First-principles data

With SOGGA, we obtain for Cu2HgSiS4 in #31 an energy of formation of -0.4 eV/atom.